First-principles data

We ran optB88-vdW on LaTe<sub>2</sub>S in Cmcm, no. 63 and found that its DOS within ~0.2 eV of E<sub>F</sub> is 0.177 states/eV per atom.
We ran HSEsol on the (100) surface of MgLaRhGe2 in I-4m2 (8.3 Å film) and found that its DOS within ~0.2 eV of E<sub>F</sub> is 0.419 states/eV per atom.
We ran r2SCAN+SOC on SrBaGe<sub>3</sub>(001) surface in Cmcm, no. 63 (8.4-Å-thick slab) and found that its DOS within ~0.2 eV of E<sub>F</sub> is 0.381 states/eV per atom.
When CrTa<sub>5</sub>(100) surface in C2/m, no. 12 (9.7-Å-thick slab) is calculated with LDA, the DOS within ~0.2 eV of E<sub>F</sub> is 1.189 states/eV per atom.
When CuMoTiHf(110) surface in P4mm, no. 99 (9.1-Å-thick slab) is calculated with HSE06, the DOS within ~0.2 eV of E<sub>F</sub> is 0.673 states/eV per atom.
We ran HSE06+D3(BJ) on a sheet of PtV2S6 in C2/m (2 layers) and found that its DOS within ~0.2 eV of E<sub>F</sub> is 0.120 states/eV per atom.
We ran HISS on the (100) surface of RuCoNi in C2/m (10.5 Å film) and found that its DOS within ~0.2 eV of E<sub>F</sub> is 0.297 states/eV per atom, its spin polarization around the Fermi energy is -11.90 % and its maximum local spin moment is 2.095 Bohr magnetons.
When MoTaN(110) surface in P4/nmm, no. 129 (4.3-Å-thick slab) is calculated with r2SCAN, the DOS within ~0.2 eV of E<sub>F</sub> is 0.490 states/eV per atom.